amorphous In-Ga-Zn-O (In:Ga:Zn = 1:3:2), O atom (bonded to 3 Ga; 1.54 Å from the defect) at an O vacancy (charge +2; the missing O was bonded to 2 Ga; nearest metals Ga at 1.6 Å, Ga at 2.7 Å, Zn at 2.8 Å, Ga at 3.1 Å and In at 3.5 Å)
functional: DFT (r2SCAN)
remark: not checked against measurements; a learned potential made the glass; includes a lasting rearrangement of the glass; without the cell's charged background, about 0.2 eV higher per unit of positive charge; with the core hole its sign may differ
O 1s binding energy shift without final-state effects, relative to the O average in the defect-free film: 0.82 eV
initial-state ΔBE(O 1s) vs. the same atom without the defect: 0.28 eV

amorphous indium zinc oxide with an atomic In:Zn ratio of 2:1, O atom (bonded to 3 In and 1 Zn; 3.57 Å from the defect) at interstitial H (charge -1; as a hydroxyl; nearest metals Zn at 2.4 Å, In at 2.5 Å, Zn at 2.6 Å, In at 2.8 Å and In at 3.1 Å)
functional: DFT (r2SCAN)
remark: not checked against measurements; a learned potential made the glass; metals trap two of the electrons, and in HSE06 such forms are almost never as stable as charge +1; includes a lasting rearrangement of the glass; without the cell's charged background, about 0.2 eV higher per unit of positive charge; with the core hole its sign may differ
O 1s binding energy shift without final-state effects, relative to the O average in the defect-free film: -0.36 eV
initial-state ΔBE(O 1s) vs. the same atom without the defect: -0.10 eV

amorphous gallium zinc oxide with an atomic Ga:Zn ratio of 1:5, O atom (bonded to 4 Zn; 3.98 Å from the defect) at interstitial H (charge -1; as a hydroxyl; nearest metals Zn at 2.4 Å, Zn at 2.5 Å, Zn at 2.5 Å, Zn at 2.8 Å and Zn at 3.1 Å)
functional: DFT (r2SCAN)
remark: not checked against measurements; a learned potential made the glass; it may ionize in a larger cell; metals trap two of the electrons, and in HSE06 such forms are almost never as stable as charge +1; without the cell's charged background, about 0.2 eV higher per unit of positive charge; with the core hole its sign may differ
O 1s binding energy shift without final-state effects, relative to the O average in the defect-free film: -0.15 eV
initial-state ΔBE(O 1s) vs. the same atom without the defect: -0.10 eV

amorphous indium zinc oxide with an atomic In:Zn ratio of 1:2, O atom (bonded to 2 In and 2 Zn; 2.85 Å from the defect) (the higher in shift of 2 such) at an O vacancy with two H 4.1 and 4.2 Å away (charge 0; as two H on metals; the missing O was bonded to 4 In; the metals nearest to the vacant site are In at 2.3 Å, In at 2.6 Å, In at 2.6 Å, In at 2.8 Å and Zn at 3.0 Å)
functional: DFT (r2SCAN)
remark: not checked against measurements; a learned potential made the glass; with the core hole its sign may differ
O 1s binding energy shift without final-state effects, relative to the O average in the defect-free film: 0.28 eV
initial-state ΔBE(O 1s) vs. the same atom without the defect: -0.08 eV

amorphous gallium zinc oxide with an atomic Ga:Zn ratio of 5:1, O atom (bonded to 2 Ga and 1 Zn; 3.02 Å from the defect) at an O vacancy (charge +2; the missing O was bonded to 3 Ga; nearest metals Ga at 1.5 Å, Ga at 2.0 Å, Ga at 2.8 Å, Ga at 3.0 Å and Ga at 3.4 Å)
functional: DFT (r2SCAN)
remark: not checked against measurements; a learned potential made the glass; without the cell's charged background, about 0.2 eV higher per unit of positive charge; with the core hole its sign may differ
O 1s binding energy shift without final-state effects, relative to the O average in the defect-free film: -0.80 eV
initial-state ΔBE(O 1s) vs. the same atom without the defect: -0.89 eV

amorphous In-Ga-Zn-O (In:Ga:Zn = 2:1:2), O atom (neighbours Ga at 1.82 Å (which has 4 O), Zn at 2.01 Å (4 O), In at 2.28 Å (5 O), In at 2.46 Å (6 O); 3.28 Å from the defect) at an O vacancy (charge +2; the missing O was bonded to 3 In; nearest metals In at 2.3 Å, In at 2.4 Å, In at 2.5 Å, Zn at 3.2 Å and In at 3.4 Å)
functional: DFT (r2SCAN)
remark: not checked against measurements; a learned potential made the glass; includes a lasting rearrangement of the glass; without the cell's charged background, about 0.2 eV higher per unit of positive charge; with the core hole its sign may differ
O 1s binding energy shift without final-state effects, relative to the O average in the defect-free film: 0.34 eV
initial-state ΔBE(O 1s) vs. the same atom without the defect: 0.81 eV

amorphous InGaZnO4 quenched at 3 K/ps, O atom (bonded to 1 In and 3 Zn; 3.34 Å from the defect) at an O vacancy with one H 4.4 Å away (charge +1; as H on metal; the missing O was bonded to 2 Ga and 1 Zn; the metals nearest to the vacant site are Ga at 1.8 Å, Ga at 2.0 Å, Zn at 2.7 Å, Zn at 2.9 Å and Zn at 3.2 Å)
functional: DFT (r2SCAN)
remark: not checked against measurements; a learned potential made the glass; without the cell's charged background, about 0.2 eV higher per unit of positive charge; with the core hole its sign may differ
O 1s binding energy shift without final-state effects, relative to the O average in the defect-free film: 0.32 eV
initial-state ΔBE(O 1s) vs. the same atom without the defect: -0.06 eV

amorphous In-Ga-Zn-O (In:Ga:Zn = 2:1:3), O atom (bonded to 3 In and 1 Zn; 2.82 Å from the defect) at interstitial H (charge -1; as H on metal; nearest metals In at 1.8 Å, Zn at 2.4 Å, Zn at 2.5 Å, In at 2.8 Å and Zn at 3.0 Å)
functional: DFT (r2SCAN)
remark: not checked against measurements; a learned potential made the glass; usually not the lowest form at this charge; without the cell's charged background, about 0.2 eV higher per unit of positive charge; with the core hole its sign may differ
O 1s binding energy shift without final-state effects, relative to the O average in the defect-free film: -0.14 eV
initial-state ΔBE(O 1s) vs. the same atom without the defect: -0.34 eV

amorphous In-Ga-Zn-O (In:Ga:Zn = 3:1:1), O atom (bonded to 1 In, 2 Ga and 1 Zn; 2.77 Å from the defect) at interstitial H (charge -1; as H on metal; nearest metals Zn at 1.6 Å, In at 2.0 Å, In at 2.7 Å, Ga at 3.1 Å and In at 3.4 Å)
functional: DFT (r2SCAN)
remark: not checked against measurements; a learned potential made the glass; usually not the lowest form at this charge; without the cell's charged background, about 0.2 eV higher per unit of positive charge; with the core hole its sign may differ
O 1s binding energy shift without final-state effects, relative to the O average in the defect-free film: 0.02 eV
initial-state ΔBE(O 1s) vs. the same atom without the defect: -0.19 eV

amorphous In-Ga-Zn-O (In:Ga:Zn = 2:3:1), O atom (bonded to 3 Ga; 2.75 Å from the defect) at interstitial H (charge -1; as H on metal; nearest metals Ga at 1.5 Å, Ga at 2.4 Å, Ga at 2.8 Å, Ga at 3.1 Å and Ga at 3.3 Å)
functional: DFT (r2SCAN)
remark: not checked against measurements; a learned potential made the glass; usually not the lowest form at this charge; includes a lasting rearrangement of the glass; without the cell's charged background, about 0.2 eV higher per unit of positive charge; with the core hole its sign may differ
O 1s binding energy shift without final-state effects, relative to the O average in the defect-free film: -1.03 eV
initial-state ΔBE(O 1s) vs. the same atom without the defect: -0.12 eV

amorphous In-Ga-Zn-O (In:Ga:Zn = 3:1:2), O atom (bonded to 1 In, 1 Ga and 2 Zn; 3.20 Å from the defect) at an O vacancy (charge +2; the missing O was bonded to 2 In, 1 Ga and 1 Zn; nearest metals In at 2.0 Å, Ga at 2.1 Å, In at 2.6 Å, Zn at 2.8 Å and Zn at 3.2 Å)
functional: DFT (r2SCAN)
remark: not checked against measurements; a learned potential made the glass; includes a lasting rearrangement of the glass; without the cell's charged background, about 0.2 eV higher per unit of positive charge; with the core hole its sign may differ
O 1s binding energy shift without final-state effects, relative to the O average in the defect-free film: 0.69 eV
initial-state ΔBE(O 1s) vs. the same atom without the defect: -0.06 eV

amorphous In-Ga oxide (In:Ga = 1:2), O atom (bonded to 1 In and 2 Ga; 3.34 Å from the defect) at interstitial H (charge -1; as H on metal; nearest metals Ga at 1.5 Å, Ga at 2.5 Å, Ga at 3.0 Å, Ga at 3.1 Å and Ga at 3.3 Å)
functional: DFT (r2SCAN)
remark: not checked against measurements; a learned potential made the glass; usually not the lowest form at this charge; without the cell's charged background, about 0.2 eV higher per unit of positive charge; with the core hole its sign may differ
O 1s binding energy shift without final-state effects, relative to the O average in the defect-free film: 0.29 eV
initial-state ΔBE(O 1s) vs. the same atom without the defect: 0.10 eV

amorphous In-Ga-Zn-O (In:Ga:Zn = 1:2:1), O atom (bonded to 1 In, 1 Ga and 1 Zn; 3.88 Å from the defect) at interstitial H (charge +1; as a hydroxyl; nearest metals Ga at 2.4 Å, Ga at 2.5 Å, Zn at 2.9 Å, In at 3.1 Å and Ga at 3.2 Å)
functional: DFT (r2SCAN)
remark: not checked against measurements; a learned potential made the glass; without the cell's charged background, about 0.2 eV higher per unit of positive charge; with the core hole its sign may differ
O 1s binding energy shift without final-state effects, relative to the O average in the defect-free film: -0.41 eV
initial-state ΔBE(O 1s) vs. the same atom without the defect: 0.14 eV

amorphous In-Ga-Zn oxide (In:Ga:Zn = 1:3:6), O atom (neighbours Zn at 1.95 Å (which has 4 O), Zn at 1.97 Å (4 O), In at 2.14 Å (5 O), In at 2.28 Å (4 O); 3.15 Å from the defect) at an O vacancy (charge 0; the missing O was bonded to 3 In and 1 Zn; nearest metals In at 2.0 Å, Zn at 2.4 Å, In at 2.5 Å, In at 2.5 Å and In at 3.0 Å)
functional: DFT (r2SCAN)
remark: not checked against measurements; a learned potential made the glass; it may ionize in a larger cell; with the core hole its sign may differ
O 1s binding energy shift without final-state effects, relative to the O average in the defect-free film: 0.03 eV
initial-state ΔBE(O 1s) vs. the same atom without the defect: -0.41 eV

amorphous In-Zn oxide (In:Zn = 1:1), O atom (of a hydroxyl; neighbours In at 2.13 Å (which has 6 O), In at 2.24 Å (6 O); H at 0.975 Å; 0.98 Å from the defect) at interstitial H (charge +1; as a hydroxyl; nearest metals In at 2.6 Å, In at 2.6 Å, In at 2.8 Å, Zn at 2.9 Å and Zn at 3.1 Å)
functional: DFT (r2SCAN)
remark: not checked against measurements; a learned potential made the glass; without the cell's charged background, about 0.2 eV higher per unit of positive charge; with the core hole its sign may differ
O 1s binding energy shift without final-state effects, relative to the O average in the defect-free film: 0.68 eV
initial-state ΔBE(O 1s) vs. the same atom without the defect: 1.11 eV

amorphous indium zinc oxide with an atomic In:Zn ratio of 1:3, O atom (bonded to 2 In and 2 Zn; 3.09 Å from the defect) at an O vacancy holding one H (charge -1; as H on metal; the missing O was bonded to 1 In and 3 Zn; nearest metals In at 1.5 Å, Zn at 1.8 Å, Zn at 1.9 Å, Zn at 2.2 Å and In at 3.3 Å)
functional: DFT (r2SCAN)
remark: not checked against measurements; a learned potential made the glass; it may ionize in a larger cell; metals trap two of the electrons, and in HSE06 such forms are almost never as stable as charge +1; without the cell's charged background, about 0.2 eV higher per unit of positive charge; with the core hole its sign may differ
O 1s binding energy shift without final-state effects, relative to the O average in the defect-free film: 0.10 eV
initial-state ΔBE(O 1s) vs. the same atom without the defect: -0.06 eV

amorphous gallium zinc oxide with an atomic Ga:Zn ratio of 2:1, O atom (bonded to 3 Ga and 1 Zn; to 2 Ga and 1 Zn without the defect; 3.12 Å from the defect) at an O vacancy (charge +2; the missing O was bonded to 2 Ga and 1 Zn; nearest metals Ga at 1.9 Å, Ga at 2.0 Å, Zn at 2.0 Å, Zn at 3.2 Å and Ga at 3.3 Å)
functional: DFT (r2SCAN)
remark: not checked against measurements; a learned potential made the glass; includes a lasting rearrangement of the glass; without the cell's charged background, about 0.2 eV higher per unit of positive charge; with the core hole its sign may differ
O 1s binding energy shift without final-state effects, relative to the O average in the defect-free film: 0.29 eV
initial-state ΔBE(O 1s) vs. the same atom without the defect: -0.03 eV

amorphous In-Ga-Zn oxide (In:Ga:Zn = 3:2:1), O atom (bonded to 3 In and 1 Ga; 3.15 Å from the defect) at an O vacancy (charge +2; the missing O was bonded to 4 In; nearest metals In at 2.2 Å, In at 2.4 Å, In at 2.5 Å, In at 2.5 Å and In at 3.0 Å)
functional: DFT (r2SCAN)
remark: not checked against measurements; a learned potential made the glass; without the cell's charged background, about 0.2 eV higher per unit of positive charge; with the core hole its sign may differ
O 1s binding energy shift without final-state effects, relative to the O average in the defect-free film: -0.05 eV
initial-state ΔBE(O 1s) vs. the same atom without the defect: -0.15 eV

amorphous indium zinc oxide with an atomic In:Zn ratio of 5:1, O atom (bonded to 4 In; 3.72 Å from the defect) at an O vacancy holding one H (charge +1; as H on metal; the missing O was bonded to 3 In and 1 Zn; nearest metals In at 2.1 Å, In at 2.2 Å, In at 2.6 Å, Zn at 3.3 Å and In at 3.4 Å)
functional: DFT (r2SCAN)
remark: not checked against measurements; a learned potential made the glass; without the cell's charged background, about 0.2 eV higher per unit of positive charge; with the core hole its sign may differ
O 1s binding energy shift without final-state effects, relative to the O average in the defect-free film: 0.06 eV
initial-state ΔBE(O 1s) vs. the same atom without the defect: 0.09 eV

amorphous In-Ga-Zn-O (In:Ga:Zn = 5:1:6), O atom (bonded to 3 In and 1 Zn; 3.70 Å from the defect) at an O vacancy holding two H (charge 0; as two H on metals; the missing O was bonded to 1 In and 2 Zn; nearest metals Zn at 1.9 Å, In at 2.1 Å, Zn at 2.1 Å, Zn at 2.8 Å and Zn at 3.0 Å)
functional: DFT (r2SCAN)
remark: not checked against measurements; a learned potential made the glass; includes a lasting rearrangement of the glass; with the core hole its sign may differ
O 1s binding energy shift without final-state effects, relative to the O average in the defect-free film: 0.03 eV
initial-state ΔBE(O 1s) vs. the same atom without the defect: 0.07 eV

amorphous In-Ga-Zn oxide (In:Ga:Zn = 4:1:1), O atom (bonded to 2 In and 1 Ga; 2.61 Å from the defect) at an O vacancy with one H 2.5 Å away (charge -1; as H on metal; the missing O was bonded to 4 In; the metals nearest to the vacant site are In at 1.9 Å, In at 2.0 Å, In at 2.0 Å, In at 2.4 Å and In at 3.7 Å)
functional: DFT (r2SCAN)
remark: not checked against measurements; a learned potential made the glass; the structure isn't a minimum in HSE06; it may ionize in a larger cell; metals trap two of the electrons, and in HSE06 such forms are almost never as stable as charge +1; includes a lasting rearrangement of the glass; without the cell's charged background, about 0.2 eV higher per unit of positive charge; with the core hole its sign may differ
O 1s binding energy shift without final-state effects, relative to the O average in the defect-free film: 0.08 eV
initial-state ΔBE(O 1s) vs. the same atom without the defect: -0.33 eV

amorphous indium gallium oxide with an atomic In:Ga ratio of 1:5, O atom (bonded to 3 Ga; 2.93 Å from the defect) at interstitial H (charge -1; as H on metal; nearest metals In at 1.7 Å, Ga at 2.3 Å, Ga at 2.7 Å, Ga at 2.9 Å and Ga at 3.0 Å)
functional: DFT (r2SCAN)
remark: not checked against measurements; a learned potential made the glass; usually not the lowest form at this charge; includes a lasting rearrangement of the glass; without the cell's charged background, about 0.2 eV higher per unit of positive charge; with the core hole its sign may differ
O 1s binding energy shift without final-state effects, relative to the O average in the defect-free film: 0.37 eV
initial-state ΔBE(O 1s) vs. the same atom without the defect: 0.37 eV

amorphous gallium zinc oxide with an atomic Ga:Zn ratio of 1:1, O atom (bonded to 1 Ga and 3 Zn; to 1 Ga and 2 Zn without the defect; 2.52 Å from the defect) at interstitial H (charge -1; as H on metal; nearest metals Zn at 1.7 Å, Zn at 1.7 Å, Ga at 2.6 Å, Ga at 3.0 Å and Zn at 3.4 Å)
functional: DFT (r2SCAN)
remark: not checked against measurements; a learned potential made the glass; the structure isn't a minimum in HSE06; usually not the lowest form at this charge; without the cell's charged background, about 0.2 eV higher per unit of positive charge; with the core hole its sign may differ
O 1s binding energy shift without final-state effects, relative to the O average in the defect-free film: -0.01 eV
initial-state ΔBE(O 1s) vs. the same atom without the defect: -0.28 eV

amorphous In-Ga-Zn oxide (In:Ga:Zn = 1:4:1), O atom (bonded to 2 Ga and 2 Zn; to 3 Ga without the defect; 1.74 Å from the defect) at an O vacancy (charge +2; the missing O was bonded to 1 In, 1 Ga and 1 Zn; nearest metals Ga at 2.0 Å, Zn at 2.3 Å, In at 2.8 Å, Ga at 3.1 Å and Zn at 3.1 Å)
functional: DFT (r2SCAN)
remark: not checked against measurements; a learned potential made the glass; includes a lasting rearrangement of the glass; without the cell's charged background, about 0.2 eV higher per unit of positive charge; with the core hole its sign may differ
O 1s binding energy shift without final-state effects, relative to the O average in the defect-free film: -0.57 eV
initial-state ΔBE(O 1s) vs. the same atom without the defect: -0.54 eV

amorphous In-Ga-Zn-O (In:Ga:Zn = 1:1:4), O atom (bonded to 1 In and 3 Zn; 3.35 Å from the defect) at an O vacancy (charge 0; the missing O was bonded to 4 Zn; nearest metals Zn at 1.6 Å, Zn at 1.7 Å, Zn at 1.8 Å, Zn at 1.8 Å and Ga at 3.5 Å)
functional: DFT (r2SCAN)
remark: not checked against measurements; a learned potential made the glass; with the core hole its sign may differ
O 1s binding energy shift without final-state effects, relative to the O average in the defect-free film: -0.10 eV
initial-state ΔBE(O 1s) vs. the same atom without the defect: -0.02 eV

amorphous indium gallium oxide with an atomic In:Ga ratio of 3:1, O atom (bonded to 4 In; 3.13 Å from the defect) at an O vacancy holding one H (charge +1; as H on metal; the missing O was bonded to 3 In and 1 Ga; nearest metals In at 2.0 Å, In at 2.4 Å, Ga at 2.5 Å, In at 2.6 Å and In at 2.8 Å)
functional: DFT (r2SCAN)
remark: not checked against measurements; a learned potential made the glass; includes a lasting rearrangement of the glass; without the cell's charged background, about 0.2 eV higher per unit of positive charge; with the core hole its sign may differ
O 1s binding energy shift without final-state effects, relative to the O average in the defect-free film: 0.30 eV
initial-state ΔBE(O 1s) vs. the same atom without the defect: -0.05 eV

amorphous In-Ga-Zn-O (In:Ga:Zn = 1:1:2), O atom (bonded to 2 Ga and 1 Zn; 3.70 Å from the defect) at an O vacancy with one H 3.1 Å away (charge -1; as H on metal; the missing O was bonded to 1 In, 1 Ga and 2 Zn; the metals nearest to the vacant site are In at 1.7 Å, In at 2.1 Å, Zn at 2.2 Å, Ga at 2.7 Å and Zn at 3.2 Å)
functional: DFT (r2SCAN)
remark: not checked against measurements; a learned potential made the glass; metals trap two of the electrons, and in HSE06 such forms are almost never as stable as charge +1; includes a lasting rearrangement of the glass; without the cell's charged background, about 0.2 eV higher per unit of positive charge; with the core hole its sign may differ
O 1s binding energy shift without final-state effects, relative to the O average in the defect-free film: 0.06 eV
initial-state ΔBE(O 1s) vs. the same atom without the defect: 0.03 eV

Ga2O3 in the amorphous phase, O atom (bonded to 3 Ga; 2.38 Å from the defect) at an O vacancy (charge 0; the missing O was bonded to 4 Ga; nearest metals Ga at 1.2 Å, Ga at 1.7 Å, Ga at 2.2 Å, Ga at 2.5 Å and Ga at 3.5 Å)
functional: DFT (r2SCAN)
remark: not checked against measurements; a learned potential made the glass; with the core hole its sign may differ
O 1s binding energy shift without final-state effects, relative to the O average in the defect-free film: 0.13 eV
initial-state ΔBE(O 1s) vs. the same atom without the defect: 0.42 eV

amorphous indium gallium oxide with an atomic In:Ga ratio of 2:1, O atom (bonded to 1 In and 2 Ga; 2.67 Å from the defect) at interstitial H (charge +1; as a hydroxyl; nearest metals In at 2.3 Å, In at 2.6 Å, In at 2.7 Å, In at 2.7 Å and Ga at 3.0 Å)
functional: DFT (r2SCAN)
remark: not checked against measurements; a learned potential made the glass; without the cell's charged background, about 0.2 eV higher per unit of positive charge; with the core hole its sign may differ
O 1s binding energy shift without final-state effects, relative to the O average in the defect-free film: 0.47 eV
initial-state ΔBE(O 1s) vs. the same atom without the defect: -0.08 eV

amorphous indium gallium oxide with an atomic In:Ga ratio of 1:1, O atom (bonded to 3 In; 3.29 Å from the defect) at an O vacancy holding two H (charge +2; as one H on metal and a hydroxyl; the missing O was bonded to 3 In and 1 Ga; nearest metals In at 2.0 Å, In at 2.2 Å, Ga at 2.4 Å, In at 2.8 Å and In at 3.8 Å)
functional: DFT (r2SCAN)
remark: not checked against measurements; a learned potential made the glass; without the cell's charged background, about 0.2 eV higher per unit of positive charge; with the core hole its sign may differ
O 1s binding energy shift without final-state effects, relative to the O average in the defect-free film: 0.07 eV
initial-state ΔBE(O 1s) vs. the same atom without the defect: -0.11 eV

amorphous indium zinc oxide with an atomic In:Zn ratio of 1:5, O atom (bonded to 1 In and 3 Zn; 2.62 Å from the defect) (the lower in shift of 2 such) at an O vacancy with one H 2.7 Å away (charge -1; as H on metal; the missing O was bonded to 4 Zn; the metals nearest to the vacant site are Zn at 1.6 Å, Zn at 1.7 Å, Zn at 1.7 Å, Zn at 2.8 Å and Zn at 3.1 Å)
functional: DFT (r2SCAN)
remark: not checked against measurements; a learned potential made the glass; metals trap two of the electrons, and in HSE06 such forms are almost never as stable as charge +1; without the cell's charged background, about 0.2 eV higher per unit of positive charge; with the core hole its sign may differ
O 1s binding energy shift without final-state effects, relative to the O average in the defect-free film: -0.30 eV
initial-state ΔBE(O 1s) vs. the same atom without the defect: -0.44 eV

amorphous gallium zinc oxide with an atomic Ga:Zn ratio of 1:2, O atom (bonded to 1 Ga and 2 Zn; 2.80 Å from the defect) at interstitial H (charge +1; as a hydroxyl; nearest metals Zn at 2.4 Å, Zn at 2.4 Å, Zn at 2.4 Å, Ga at 2.6 Å and Zn at 2.8 Å)
functional: DFT (r2SCAN)
remark: not checked against measurements; a learned potential made the glass; includes a lasting rearrangement of the glass; without the cell's charged background, about 0.2 eV higher per unit of positive charge; with the core hole its sign may differ
O 1s binding energy shift without final-state effects, relative to the O average in the defect-free film: -0.53 eV
initial-state ΔBE(O 1s) vs. the same atom without the defect: -0.33 eV